Computed values

Formula  Space group  Case  Functional  Remark  Ionization energy [eV]  experimental value
WMoS2Se2  Pm  sheet, 2 layers  PBE+D3(BJ)  -  5.13  -
CdZnSeTe (11-20) surface  #160  film thickness 8.6 Å  DFT (r2SCAN)  -  5.74  -
PbSnSTe  R3m  (11-20) surface, 6.6 Å film  DFT-PBE  -  4.44  -
magnesium germanium nitride (11-20) surface  #156  film thickness 9.6 Å  PBE+D3  -  4.80  -
CuZn<sub>2</sub>As<sub>2</sub>O<sub>8</sub> (001) surface  #2  film thickness 6.3 Å  r2SCAN+D3(BJ)  -  7.84  -
BaSrO<sub>2</sub>  -  (11-20) thin film, ≈8-Å-thick layer, film plane {110} in the underlying cubic frame, outermost Ba exchanged for Pb  DFT (r2SCAN)  -  4.14  -
C  Fd-3m  (110) surface, 8.8 Å film, hydrogen-capped  vdW-DF2  -  3.79  -
elemental silicon (001) surface  #12  H-passivated thin film, t = 11.0 Å  HSE06@PBE  -  5.38  -
alpha-germanium(II) telluride (11-20) surface  -  film thickness 8.3 Å  PBE0@PBE  -  5.11  -
α-tin(II) oxide  #129  two-dimensional crystal, 2 monolayers  DFT (LDA)  -  4.81  SnO (P4/nmm): ionisation energy = 4.65 eV (film, p-type, measured in air, photoelectron spectroscopy in air)
ilmenite-type cadmium metastannate (0001) surface  -  film thickness 5.0 Å  DFT-PBEsol  -  6.12  -
WMoSe<sub>4</sub>  #59  two-dimensional crystal, 1 ML  hybrid DFT (HSE06)  -  5.59  -
WZ gallium monoarsenide (11-20) surface  -  film thickness 6.0 Å  HSE06@PBE  -  5.68  GaAs (F-43m): ionisation energy = 5.4 eV
3R-MoSSe  -  two-dimensional crystal, 2 monolayers  optB86b-vdW  doubtful  6.00  -
bismuth orthophosphate (100) surface  #63  film thickness 10.5 Å  WC  -  7.33  -
Mg<sub>4</sub>CaZnCl<sub>12</sub>  -  two-dimensional crystal  DFT-PBE  -  8.21  -
MoSeTe  #186  two-dimensional crystal, 1 ML  rVV10  doubtful  4.91  -
LiCuClBr (11-20) surface  #156  film thickness 5.8 Å  DFT-PBEsol  -  5.36  -
Ge<sub>2</sub>SbAuTe<sub>5</sub> (11-20) surface  #156  film thickness 8.6 Å  DFT (r2SCAN)  -  4.83  -
YScN2  P4/mmm  (110) surface, 21.3 Å film  DFT-PBE  -  3.23  -
In<sub>4</sub>AlAs<sub>5</sub> (010) surface  #8  film thickness 6.5 Å  hybrid DFT (HSE06)  -  5.42  -
In<sub>2</sub>TeS  -  two-dimensional crystal  hybrid DFT (HSE06)  -  6.16  -
alpha-quartz SiO2  P3221  (0001) surface, 7.4 Å film  PBEsol+D3(BJ)  -  8.45  SiO2 (amorphous): ionisation energy = 9.4 eV
karrooite (magnesium dititanate)  #63  (001) face, film thickness 10.0 Å  DFT-PBEsol  -  6.13  -